Simulation summary

At the DFT-r2SCAN level, HfTi4Ir [C2/m] shows a magnitude of the Ti spin magnetic moment with spin-orbit coupling of 0.28 μ_B.
At the r2SCAN+rVV10 level, YScI4 [P2/m] shows a magnitude of the Sc spin magnetic moment with spin-orbit coupling of 0.57 μ_B and a total spin magnetic moment with spin-orbit coupling of 0.00 μB per formula unit.
According to DFT-r2SCAN, Fe8 Hf3 Si1 [R3m, #160] has a magnitude of the Hf spin magnetic moment with spin-orbit coupling of 0.52 μ_B, a magnitude of the Fe spin magnetic moment with spin-orbit coupling of 2.44 μ_B and a total spin magnetic moment with spin-orbit coupling of 15.85 μB per formula unit.
According to r2SCAN+rVV10, Cl6 Hg1 Os1 [C2/c, #15] has a magnitude of the Os spin magnetic moment with spin-orbit coupling of 1.08 μ_B.
At the DFT-r2SCAN level, Co2 Ga2 Hf1 Ir2 Mn1 [P-4m2, #115] shows a magnitude of the Mn spin magnetic moment with spin-orbit coupling of 3.34 μ_B, a magnitude of the Co spin magnetic moment with spin-orbit coupling of 1.26 μ_B and a total spin magnetic moment with spin-orbit coupling of 5.17 μB per formula unit.
At the DFT-r2SCAN level, Ag1 Ir1 La2 O6 [R-3, #148] shows a magnitude of the Ir spin magnetic moment with spin-orbit coupling of 0.71 μ_B.
According to DFT-r2SCAN, Mn1 Pd15 Sn4 [P4/mmm, #123] has a magnitude of the Mn spin magnetic moment with spin-orbit coupling of 4.21 μ_B and a total spin magnetic moment with spin-orbit coupling of 4.66 μB per formula unit.
According to DFT-r2SCAN, Ti3CoIr2 [P4/mmm] has a magnitude of the Ti spin magnetic moment with spin-orbit coupling of 0.15 μ_B, a magnitude of the Co spin magnetic moment with spin-orbit coupling of 1.52 μ_B and a total spin magnetic moment with spin-orbit coupling of 0.71 μB per formula unit.
At the r2SCAN+rVV10 level, tantalum disulfide [Fmm2, #42] shows a magnitude of the Ta spin magnetic moment with spin-orbit coupling of 0.28 μ_B and a total spin magnetic moment with spin-orbit coupling of 0.63 μB per formula unit.
At the DFT-r2SCAN level, Ta5 Ti2 [I4/mmm, #139] shows a magnitude of the Ti spin magnetic moment with spin-orbit coupling of 0.84 μ_B.
According to DFT-r2SCAN, AgPuS2 [P21/m] has a magnitude of the Pu spin magnetic moment with spin-orbit coupling of 4.54 μ_B.
According to r2SCAN+U, Cs3Li2PuCl9 [P-3m1] has a magnitude of the Pu spin magnetic moment with spin-orbit coupling of 3.67 μ_B and a total spin magnetic moment with spin-orbit coupling of 3.84 μB per formula unit.
At the r2SCAN+U level, Ca1 Fe1 La1 O6 Ta1 [Pc, #7] shows a magnitude of the Fe spin magnetic moment with spin-orbit coupling of 3.45 μ_B.
At the r2SCAN+U level, F8 Hg1 Ni2 Zn1 [Cmmm, #65] shows a magnitude of the Ni spin magnetic moment with spin-orbit coupling of 1.75 μ_B.
At the DFT-r2SCAN level, In1 Ir1 O4 [I41md, #109] shows a magnitude of the Ir spin magnetic moment with spin-orbit coupling of 0.53 μ_B.
At the DFT-r2SCAN level, Ni2 Pt3 Ru1 [Cmmm, #65] shows a magnitude of the Ru spin magnetic moment with spin-orbit coupling of 0.69 μ_B, a magnitude of the Pt spin magnetic moment with spin-orbit coupling of 0.23 μ_B and a total spin magnetic moment with spin-orbit coupling of 2.94 μB per formula unit.
According to DFT-r2SCAN, Ba1 In1 O6 Te1 [P312, #149] has a magnitude of the O spin magnetic moment with spin-orbit coupling of 0.16 μ_B and a total spin magnetic moment with spin-orbit coupling of 1.00 μB per formula unit.
According to r2SCAN+rVV10, Am1 Br6 Li3 [C2, #5] has a magnitude of the Am spin magnetic moment with spin-orbit coupling of 5.65 μ_B and a total spin magnetic moment with spin-orbit coupling of 5.84 μB per formula unit.
At the DFT-r2SCAN level, Fe2 Sb1 Ti1 [Fm-3m, #225] shows a magnitude of the Fe spin magnetic moment with spin-orbit coupling of 1.71 μ_B.
According to r2SCAN+U, Ni2 Np1 O8 Pt1 [Cmmm, #65] has a magnitude of the Ni spin magnetic moment with spin-orbit coupling of 1.57 μ_B, a magnitude of the Np spin magnetic moment with spin-orbit coupling of 0.96 μ_B and a total spin magnetic moment with spin-orbit coupling of 4.97 μB per formula unit.
At the DFT-r2SCAN level, Li4AmAs2 [R-3m] shows a magnitude of the Am spin magnetic moment with spin-orbit coupling of 6.37 μ_B and a total spin magnetic moment with spin-orbit coupling of 6.86 μB per formula unit.
At the DFT-r2SCAN level, Sr2CdIrO6 [P21/c] shows a magnitude of the Ir spin magnetic moment with spin-orbit coupling of 1.10 μ_B and a magnitude of the O spin magnetic moment with spin-orbit coupling of 0.16 μ_B.
According to DFT-r2SCAN, CaScPuO6 [P-31c] has a magnitude of the Pu spin magnetic moment with spin-orbit coupling of 1.05 μ_B and a total spin magnetic moment with spin-orbit coupling of 0.95 μB per formula unit.
According to DFT-r2SCAN, Cd1 Li1 O5 Pu1 [C2/c, #15] has a magnitude of the Pu spin magnetic moment with spin-orbit coupling of 0.95 μ_B.
According to DFT-r2SCAN, Cu1 Np1 O4 [P21/c, #14] has a magnitude of the Cu spin magnetic moment with spin-orbit coupling of 0.63 μ_B and a magnitude of the Np spin magnetic moment with spin-orbit coupling of 0.91 μ_B.
According to DFT-r2SCAN, P1 Sc6 Sn2 [P-62m, #189] has a magnitude of the Sc spin magnetic moment with spin-orbit coupling of 0.36 μ_B and a total spin magnetic moment with spin-orbit coupling of 4.03 μB per formula unit.
At the DFT-r2SCAN level, Al5 Fe2 Hf1 [I4/mmm, #139] shows a magnitude of the Fe spin magnetic moment with spin-orbit coupling of 2.42 μ_B and a total spin magnetic moment with spin-orbit coupling of 4.37 μB per formula unit.
At the DFT-r2SCAN level, Ba2ZnNpO6 [Fm-3m] shows a magnitude of the Np spin magnetic moment with spin-orbit coupling of 0.95 μ_B.
According to r2SCAN+U, MgNiSnO4 [Imma] has a magnitude of the Ni spin magnetic moment with spin-orbit coupling of 1.70 μ_B.
At the DFT-r2SCAN level, Ir1 Ni2 Sc1 [P4/mmm, #123] shows a magnitude of the Ni spin magnetic moment with spin-orbit coupling of 0.49 μ_B, a magnitude of the Ir spin magnetic moment with spin-orbit coupling of 0.20 μ_B and a total spin magnetic moment with spin-orbit coupling of 0.93 μB per formula unit.
According to r2SCAN+U, Co1 O6 Pb1 Pu1 [P-31c, #163] has a magnitude of the Pu spin magnetic moment with spin-orbit coupling of 1.10 μ_B.
At the DFT-r2SCAN level, Al1 Ir1 O6 Pb1 [P-31c, #163] shows a magnitude of the Ir spin magnetic moment with spin-orbit coupling of 0.66 μ_B.